First-principles data

Compound & System & Theory & Remark & log10 of the site-normalised net rate (s⁻¹) at 150 °C, parallel reactions not considered & log10 of the site-normalised net rate (s⁻¹) at 250 °C, parallel reactions not considered & log10 of the site-normalised net rate (s⁻¹) at 350 °C, parallel reactions not considered & log10 of the site-normalised net rate (s⁻¹) at 450 °C, parallel reactions not considered \\
\hline
methylated amorphous SiO2 with 2.8 Si-CH3/nm² and 1.4 OH/nm² (model of SiOCH) & reaction O-H* + Mo(C6H6)2 → O-Mo(C6H6)(C6H6·H)*, 1.45 nm² supercell, gas pressure 10 Pa & transition-state theory on optB88-vdW//r2SCAN+rVV10 & r2SCAN+rVV10 missed its lab check on sticking probabilities; a lower path may exist; a structure isn't fully relaxed; one patch of a glass that a learned potential made; the product can fall back, so it assumes a further step that takes 1 s; the slab may have a lower form & -6.4 & -7.6 & -8.6 & -9.3 \\